polar orthorhombic hafnium dioxide [Pca21], substitutional La impurity at the Hf site (La_Hf), charge 0, spin 1/2, about C1 symmetry, nucleus: O with 1 O at 2.08 Å and 4 Hf at 2.19 to 2.32 Å, 2.08 Å from the atom with the most spin | HSE06 (remark: a lower, rearranged state exists; the electron may be partly the host's own) | isotropic part of the ¹⁷O hyperfine tensor: -70.9 MHz | anisotropic ¹⁷O hyperfine coupling constant b (A∥ = a + 2b): -64.7 MHz | ¹⁷O quadrupole coupling constant: -6.29 MHz | nuclear quadrupole coupling asymmetry η: 0.25 | Voronoi atomic spin population ρ: 0.393 electrons | s contribution to the site's PAW-sphere spin magnetisation: 0.011 electrons